At the GGA-PBEsol level, monoclinic CoRu2PdGe4 [Pm] shows a mean Ru-site bond distance (CN = 10) of 2.683 angstrom.